According to r2SCAN+rVV10 with HSE06 band edges, Sb on Sn's site in MgBeSn2As4 [I-4] (site 2b at 0 0 0.5) has a number of singly occupied orbitals in the +1 charge state of 0.00 and a number of singly occupied orbitals in the 0 charge state of 1.